Computed values

crystal & system & theory & remark & interatomic distance between bonded S and C atoms [Å] & height above the topmost non-hydrogen atom of the adsorbate-free surface [Å] \\
\hline
Si(100)-(2×1) with every dimer capped by one OH and one H, the OH groups aligned on one side of the row & S atom (in COS; bonded to C) of reacted COS (inserted into a surface Si-Si bond), surface concentration Γ = 0.85 nm⁻² & r²SCAN+rVV10 & the surface is metastable, as it has a lower form; other products may be lower & 1.64 & 1.0 \\